| Compound | Case | Functional | Remark | Result |
|---|---|---|---|---|
| initially bare tetragonal SrTiO3(001), TiO2-ended, after adsorbing 5.0 HCl per nm² | 1.21 nm² cell | r²SCAN+rVV10 | a rebuilt layer, which a real surface needn't reach; from a provisional projection | mean ICOHP in the starting surface of the titanium–oxygen back bonds that remain intact, surface Ti subsequently bonded to 1 added Cl -4.90 eV; mean ICOHP of remaining titanium–oxygen back bonds after the modification at surface Ti attached to 1 added Cl -4.66 eV |
| initially bare α-Al2O3(1-102), after replacing 6.6 O per nm² by 2 Cl each | 1.22 nm² cell | r²SCAN+rVV10 | a rebuilt layer, which a real surface needn't reach; from a provisional projection | ICOHP before modification, averaged over the intact back bonds between O and lifted surface Al bound to 4 added Cl -4.89 eV; mean ICOHP per surviving Al–O back bond on the modified surface (lifted surface Al bonded to 4 of the added Cl atoms) -4.34 eV |